First-principles data

formula & case & functional & remark & Si 2p XPS binding energy shift from the pristine host (initial-state approximation, one atom 4.5 Å away from the defect center) [eV] \\
\hline
4H-silicon carbide & $\mathrm{Cl_{C}}$–$\mathrm{Sc_{Si}}$ center, 4H polytype, +2 charge state, at the C site with 4 Si neighbors at 1.89 Å and the Si site with 4 C neighbors at 1.88–1.89 Å & DFT (r2SCAN) & such values missed their lab check & 1.11 \\